Calculated properties

## gallium phosphide, Sb$_\text{Ga}$ defect, in its lowest form at each charge
HSE06 hybrid DFT results
remark: not checked against measurements
isotropic principal value of the elastic dipole (positive if it expands the crystal) (charge +1, Fermi level at the valence band top): 8.5 eV

## 3C-SiC (space group F-43m), vanadium (V, which isn't a vacancy) on Si's site, in its lowest form at each charge
DD-r2SCAN results
remark: not checked against measurements
isotropic principal value of the elastic dipole (positive if it expands the crystal) (charge -1, Fermi level at the valence band top): 9.4 eV

## cadmium telluride, Cu$_\text{Cd}$ defect, in its lowest form at each charge
HSE06 hybrid DFT results
remark: not checked against measurements
isotropic principal value of the elastic dipole (positive if it expands the crystal) (charge -1, Fermi level at the valence band top): -5.6 eV

## gallium arsenide, Nb$_\text{Ga}$ defect, in its lowest form at each charge
DD-r2SCAN results
isotropic principal value of the elastic dipole (positive if it expands the crystal) (charge 0): 4.1 eV

## zinc-blende ZnS (space group F-43m), interstitial Be, in the lowest form on its migration path
DD-r2SCAN results
remark: not checked against measurements
isotropic principal value of the elastic dipole (positive if it expands the crystal) (charge +2, Fermi level at the valence band top): 8.8 eV